Computed values

Compound; Space group; Theory; Result
niobium monocarbide (NbC); #189; TM; DOS near EF (about ±0.4 eV) 0.607 states/eV per atom
MoTiSiC3; #156; optB88-vdW; DOS near EF (about ±0.4 eV) 0.270 states/eV per atom
ordered Ag2PbSTe1.5Se0.5; #1; AM05; DOS near EF (about ±0.4 eV) 0.592 states/eV per atom
Ga2NiZr6; #189; OFR2; DOS near EF (about ±0.4 eV) 1.066 states/eV per atom
ZrHf2Se5Te; #8; rVV10; "DOS near EF (about ±0.4 eV) 0.172 states/eV per atom; G_Hill 21.22 GPa; isotropic Young's modulus in the Voigt–Reuss–Hill (VRH) scheme 52.37 GPa; polycrystalline Poisson's ratio ν (Hill average) 0.234"
RuMnTaTi; #35; HSE; DOS near EF (about ±0.4 eV) 0.171 states/eV per atom
WCo; Pmma; r²SCAN; "DOS near EF (about ±0.4 eV) 0.838 states/eV per atom; highest phonon frequency at q = 0 for the cell used in the calculation 267.3 cm^-1"
Cd3HgSb4AsP3; Cm; GGA-PBEsol; "DOS near EF (about ±0.4 eV) 0.372 states/eV per atom; G_Hill 16.30 GPa; isotropic Young's modulus in the Voigt–Reuss–Hill (VRH) scheme 43.60 GPa; highest phonon frequency at q = 0 for the cell used in the calculation 249.2 cm^-1; excess enthalpy over a mechanical mixture of R3m Cd3HgSb4As4 and R3m Cd3HgSb4P4 2.837 meV per atom; polycrystalline Poisson's ratio ν (Hill average) 0.338"